Computed values

Compound & Theory & log10 of the specific contact resistivity in Ω·cm² \\
\hline
Se for Si in plane 3 (site 2, with 1 Ge and 3 Si as neighbours) at a contact of amorphous Ti0.33(Si,Ge)0.67 on Si0.5Ge0.5, sample 4 & a tunnelling model on HSE06 with spin–orbit coupling & -9.18 \\
Ga for Si in plane 4 (site 2, with 4 Si as neighbours) at a contact of amorphous Co0.50Si0.50 on Si, sample 2 & a tunnelling model on r²SCAN (our DFT code, unrelaxed, k points: 4) & -9.41 \\
substitutional Ga on Si site 2 (2 Ti and 2 Si neighbors) in layer 1 of the a-Ti₀.₅₀Si₀.₅₀/Si interface (sample 10) & a tunnelling model on r²SCAN (VASP, relaxed) & -8.78 \\
substitutional Ga on Si site 1 (2 Ge and 2 Si neighbors) in layer 3 of the a-Ti₀.₅₀(Si,Ge)0.50/Si₀.₅Ge₀.₅ interface (sample 3) & a tunnelling model on r²SCAN (VASP, relaxed, k points: 4) & -9.20 \\
wide sample 6 of the contact of amorphous Ti₀.₅₀(Si,Ge)0.50 on Si₀.₅Ge₀.₅ with Ge replaced by Sb at plane 4, site 5 (3 Ge and 1 Si neighbours) & a tunnelling model on HSE06 with spin–orbit coupling & -9.16 \\
a-Co₀.₅₀Si₀.₅₀/Si interface model 4 with Sb_Si in plane 2 (site 1, 4 Si in the first shell) & a tunnelling model on r²SCAN (VASP, relaxed, force limit: 0.01) & -9.31 \\
S substituting for Ge in plane 3 at the interface of amorphous Ti₀.₆₂(Si,Ge)0.38 on Si₀.₅Ge₀.₅ (site 3, with 1 Ti, 1 Ge and 2 Si neighbors, sample 3) & a tunnelling model on r²SCAN (VASP, relaxed) & -9.35 \\
substitutional P on Si site 1 (2 Ge and 2 Si neighbors) in layer 4 of the a-Ti₀.₆₂(Si,Ge)0.38/Si₀.₅Ge₀.₅ interface (sample 1) & a tunnelling model on r²SCAN (VASP, unrelaxed, k points: 4) & -9.47 \\